Formula & Symmetry & System & Theory & Remark & Result & experiment \\
\hline
Ti$_2$Pd$_2$GaSb & #43 & - & DFT-HSE06 & - & cell volume per atom 18.4 A^3/atom & - \\
C$_{14}$H$_{18}$Ag$_2$Cl$_4$N$_2$ & #12 & -1.5% (001) biaxial strain & r²SCAN+D3(BJ) & - & hole effective mass m$_h$* harmonically averaged over directions 2.376 m0; strain energy E$_s$ 0.459 meV/atom; average in-plane stress (σ$_{xx}$ + σ$_{yy}$)/2 (tensile > 0) -0.435 GPa & - \\
YGeTaO$_6$ & #149 & -2% (0001) biaxial strain & DFT-HSE06 & - & optical absorption threshold at 10 per micron 5.966 eV; 589 nm reflectivity 10.89 %; optical constant n at 589 nm 1.985; extinction coefficient κ (λ = 589 nm) 0.000; optical constant n at 193 nm 2.789; extinction coefficient κ (λ = 193 nm) 0.617 & - \\
Ni$_3$Ga & #139 & +1.5% uniaxial deformation along [110] & DFT-PBEsol & doubtful: the average over energy may be far from the value at the Fermi level itself, and can even change the other way & N(E) within ~0.2 eV of E$_F$ 1.268 states/eV per atom & - \\
Ir$_2$PtPd & #123 & - & mBEEF & - & N(E) within ~0.2 eV of E$_F$ 1.085 states/eV per atom; average band velocity magnitude at E$_F$ 4.173 10⁵ m/s & - \\
MgCu$_2$SiSe$_4$ & #121 & - & DFT-HSE06 & - & calculated lowest direct bandgap 2.036 eV; hole effective mass m$_h$* harmonically averaged over directions 0.445 m0 & - \\
Pt7Al3 & C2/m & - & MS-B86bl & - & calculated energy band gap 0.00 eV & - \\
BeCu$_2$PbTe$_4$ & #40 & - & SevenNet-0 (machine-learned potential) & - & enthalpy of formation -0.19 eV per atom & - \\
ZrSe$_3$ & #11 & - & r²SCAN+D3(BJ) & - & calculated lowest direct bandgap 0.898 eV & - \\
SrPbSn2O6 & I-42m & +3% biaxial strain in the (100) plane, other dimensions held & DFT (LDA) & - & hole effective mass m$_h$* harmonically averaged over directions 1.473 m0 & - \\
Pb2ZrO2Se2 & I4/mmm & - & DFT (LDA) & - & cell volume per atom 19.4 A^3/atom & - \\
Ni3AgCuGa3 & Pmm2 & at 12 GPa & DFT-HSE06 & - & calculated energy band gap 0.00 eV & - \\
CdZn$_4$Se$_4$Te & #160 & - & PET-OMat-S (machine-learned potential) & - & cell volume per atom 25.9 A^3/atom & - \\
CuScAlSe2Te2 & C2 & - & DFT-r2SCAN & - & average Cu-site bond length (4 nearest neighbors) 2.485 Å & - \\
Re$_3$VS$_4$Te$_4$ & #160 & - & DFT-HSE06 & - & N(E) within ~0.4 eV of E$_F$ 0.286 states/eV per atom & - \\
HfPtGe & #62 & +1% (010) biaxial strain & DFT-r2SCAN & - & longest center-to-vertex distance in the Hf coordination polyhedron 3.511 Å; ε$_⊥$ (normal to the (010) plane) -0.987 % & - \\
hexagonal La$_2$O$_3$ & - & - & DFT-HSE06 & - & calculated energy band gap 5.28 eV & band gap 6.0 eV (indirect, approximate) \\
C$_8$H$_{18}$N$_2$S$_4$ & #12 & - & rVV10 & - & conduction-band effective mass 1.59 m0 & - \\
Al2SnGeO7 & Cm & - & DFT-PBEsol & - & hole effective mass m$_h$* harmonically averaged over directions 2.773 m0 & - \\
KCuH3 & I4/mmm & - & DFT-PBEsol & - & cell volume per atom 11.2 A^3/atom & - \\
LuRh2Ni & P4/mmm & - & WC & - & N(E) within ~0.2 eV of E$_F$ 1.210 states/eV per atom; average band velocity magnitude at E$_F$ 3.106 10⁵ m/s & - \\
SrB$_2$PbSe$_6$ & #148 & - & MACE-MPA-0 (machine-learned potential) & - & Hill-averaged shear modulus G$_H$ 5.71 GPa; E$_{VRH}$ 16.05 GPa; C$_{11}$ 39.87 GPa; C$_{12}$ 24.82 GPa; C$_{13}$ 23.48 GPa; C$_{33}$ 34.35 GPa & - \\
Nb$_2$RuPt$_3$Si$_4$ & #115 & pressurized to 15 GPa & PBEsol+DMFT & - & maximum long-time d-shell magnetic moment in the paramagnetic phase 0.271 Bohr magnetons; maximum equal-time d-shell moment 1.752 Bohr magnetons; quasiparticle mass renormalization 1.197 & - \\
UGa$_3$ & #221 & - & DFT-HSE06 & - & enthalpy of formation -0.58 eV per atom & formation enthalpy -102 kJ/mol (Cu3Au type, 298 K, dynamic differential calorimetry) \\